Calculated properties

Q: What does r2SCAN meta-GGA give for Tl4PbTe3 (I4/mcm) (+2.25% biaxial strain in the (001) plane)?
A: The lattice constant a is 9.162 Å, the lattice constant c is 13.08 Å, the density is 8.517 g/cm³, the mean distance to the nearest neighbour is 3.218 Å, the shortest distance from Tl to its first shell of neighbours is 3.200 Å and the longest distance from Tl to its first shell of neighbours is 3.787 Å.
In the lab, unstrained Tl4PbTe3 (tetragonal, I4/mcm) shows a = 8.856 Å and a density of 9.07 g/cm³ (experimental density).

Q: What does DFT-LDA give for Zn<sub>5</sub>MgO<sub>6</sub> (#156)?
A: The electron effective mass is 0.18 electron masses.

Task: estimate the PET-OMat-S (machine-learned potential) result for Cu4SnSiO8 (P2/m) (-3% biaxial strain in the (001) plane).
Answer: volume 10.2 Å³ per atom

Q: What does rigid-ion Morse (force field) give for SnZrSr<sub>2</sub>O<sub>6</sub> (#25) (remark: doubtful)?
A: The lowest optical phonon at the zone centre (negative if imaginary) is 81.03 cm⁻¹.

Task: estimate the PBE+D3(BJ) result for SbNbS4 (Cm).
Answer: formation energy -0.59 eV per atom

Task: estimate the DFT (PBEsol) result for Cd4Hg2SeSTe4 (C2).
Answer: formation energy -0.31 eV per atom

Q: What does DFT-LDA give for lithium tellurite (#9) (biaxially strained by +1% in the (100) plane, cell otherwise fixed)?
A: The energy relative to the unstrained cell is 0.680 meV/atom and the mean in-plane stress, positive in tension is 1.369 GPa.

Task: estimate the MACE-MPA-0 (machine-learned potential) result for Pt<sub>6</sub>GeAl (#123) (under 1.5 GPa).
Answer: volume 15.2 Å³ per atom

Task: estimate the DFT-LDA result for hafnium trisulfide (#11) ((001) plane strained biaxially by +4.5%).
Answer: hole mass (harmonic mean over directions) 0.935 m_e, energy relative to the unstrained cell 35.03 meV/atom and mean in-plane stress, positive in tension 6.271 GPa

Q: What does DFT-LDA give for GeSi<sub>7</sub> (#160) ((0001) plane strained biaxially by -4.5%)?
A: The mean in-plane stress, positive in tension is -10.68 GPa.

Q: What does WC give for LiSbS2 (I41/amd)?
A: The volume is 19.7 Å³ per atom.

Task: estimate the GLLB-SC result for Ge<sub>2</sub>SeTe (#8) ((010) plane strained biaxially by -1%).
Answer: electron effective mass 0.24 electron masses